First-principles data

compound  space group  method  remark  result
NbIBrCl2  No. 71  r2SCAN+rVV10  -  nearest neighbours (Nb–Cl) 2.32 Å; nearest neighbours (Nb–Br) 2.71 Å; nearest neighbours (Nb–I) 2.75 Å
Sr3Pd4Al7  C2/m  DFT (r2SCAN)  -  permittivity at 633 nm (ε1) -5.5; permittivity at 633 nm (ε2) 11
CaCu2Ge2  No. 129  DFT (r2SCAN)  -  absorption of a small sphere in water (400 to 700 nm) 28 μm²/μm³; absorption of a small sphere in water (700 to 1350 nm) 4.4 μm²/μm³
SrCo2Ga2  No. 70  DFT (r2SCAN)  -  resistivity times mean free path along worst axis 165 ×10⁻¹⁶ Ω m²
AgAuZn3  No. 63  DFT (r2SCAN)  -  interband ε2 (3 eV) 8.7; interband ε2 (5 eV) 3.8
Ca3ScSe4  No. 123  DFT (r2SCAN)  -  wavelength (dip in reflectance) 650 nm; reflectance (dip in reflectance) 8 %
Sc2MnFeGe2C  No. 8  DFT (r2SCAN)  -  resistivity times mean free path along worst axis 48.0 ×10⁻¹⁶ Ω m²
K3Ac2BiS6  No. 12  r2SCAN+rVV10  -  mean electron effective mass 0.81 m_e
Sr2Rh4Sb3  No. 64  DFT (r2SCAN)  -  electrons per atom (filled shells, Rh 4d) 8.6; band centre from the Fermi level (filled shells, Rh 4d) -2.28 eV; electrons per atom (filled shells, Sb 5s) 1.6; band centre from the Fermi level (filled shells, Sb 5s) -10.12 eV; electrons per atom (filled shells, Sb 5p) 3.5; band centre from the Fermi level (filled shells, Sb 5p) -3.83 eV
RaClF  No. 129  r2SCAN+rVV10  -  mean Bader basin volume (Ra) 27.9 Å³; mean Bader basin volume (Cl) 32.4 Å³; mean Bader basin volume (F) 14.5 Å³
Sr2Ga3Al4Sn  P-4m2  DFT (r2SCAN)  -  volume 22 Å³/atom
Sr3ZnAl4  No. 59  DFT (r2SCAN)  -  absorption of a small sphere in water (400 to 700 nm) 16 μm²/μm³; absorption of a small sphere in water (700 to 1350 nm) 4.6 μm²/μm³
Sr3GeBr2  No. 71  r2SCAN+rVV10  -  gap slope with pressure -137 meV/GPa; theoretical gap slope with log volume 3.70 eV; hydrostatic bulk modulus 27.0 GPa
Tl2EuP2S7  No. 2  r2SCAN+rVV10  -  volume 25 Å³/atom
Bi6SnO12  No. 148  hybrid DFT (HSE06)  -  theoretical band gap 0.0 eV
La8Co3Ni2  No. 12  DFT (r2SCAN)  -  electrons per atom (filled shells, Ni 3d) 8.9; band centre from the Fermi level (filled shells, Ni 3d) -2.19 eV
ScMgRhGa  No. 216  DFT (r2SCAN)  -  wavelength (dip in reflectance) 600 nm; reflectance (dip in reflectance) 33 %
C15H13FN2O3  P-1  r2SCAN+rVV10  -  electrons per atom (filled shells, C 2p) 2.7; band centre from the valence band top (filled shells, C 2p) -5.01 eV; electrons per atom (filled shells, H 1s) 0.6; band centre from the valence band top (filled shells, H 1s) -6.14 eV; electrons per atom (filled shells, O 2p) 4.7; band centre from the valence band top (filled shells, O 2p) -3.80 eV
Hf3Pd  No. 123  DFT (r2SCAN)  -  shear modulus 51.0 GPa; Young's modulus 135 GPa; Poisson ratio 0.32; density 13.4 g/cm³; hydrostatic bulk modulus 128 GPa; universal anisotropy index 2.0
NaCl-type ScS  -  DFT (r2SCAN)  -  colour CIELAB (L*) 86; colour CIELAB (a*) -5; colour CIELAB (b*) 38; colour CIELAB (C*) 38
Ba4SrB3N6  Im-3m  DFT (r2SCAN)  -  elastic constant (C11) 115 GPa; elastic constant (C12) 54.5 GPa; elastic constant (C44) 27.3 GPa
Nb2V3Ni  No. 194  DFT (r2SCAN)  -  shear modulus 77.1 GPa; Young's modulus 205 GPa; Poisson ratio 0.33; density 7.60 g/cm³; hydrostatic bulk modulus 202 GPa; universal anisotropy index 0.10
Ra2EuB6O12  No. 148  DFT (r2SCAN)  -  mean Bader basin volume (Ra) 28.9 Å³; mean Bader basin volume (Eu) 18.8 Å³; mean Bader basin volume (B) 1.7 Å³; mean Bader basin volume (O) 16.7 Å³
Ba2As2Te5  No. 4  r2SCAN+rVV10  -  electron mass (at 10° from a) 0.25 m_e; electron mass (at 10° from the normal to the ab plane) 0.80 m_e; electron mass (along b) 2.4 m_e
TiV2B6  No. 191  DFT (r2SCAN)  -  colour CIELAB (L*) 77; colour CIELAB (a*) 1; colour CIELAB (b*) 0.00; colour CIELAB (C*) 1
C20H24N4O6  No. 2  hybrid DFT (HSE06)  -  theoretical band gap 4.4 eV
Na4Pa3NbN8  R-3m  DFT (r2SCAN)  -  nearest neighbours (Nb–N) 2.18 Å; nearest neighbours (Pa–N) 2.27 Å; nearest neighbours (Na–N) 2.63 Å
Ca3IrO6  P21/c  hybrid DFT (HSE06)  -  theoretical band gap 1.8 eV
KNaOsF6  No. 149  hybrid DFT (HSE06)  -  theoretical least direct gap 2.34 eV
Sr2Pd9Al16  No. 71  DFT (r2SCAN)  -  interband ε2 (3 eV) 12; interband ε2 (5 eV) 5.8
Sc3Zn5  I4/mmm  DFT (r2SCAN)  -  electrons per atom (filled shells, Sc 3d) 2.3; band centre from the Fermi level (filled shells, Sc 3d) -1.69 eV; electrons per atom (filled shells, Zn 3d) 9.9; band centre from the Fermi level (filled shells, Zn 3d) -7.45 eV
Pr4MgCo  F-43m  DFT (r2SCAN)  4f levels left out  theoretical band gap 0.0 eV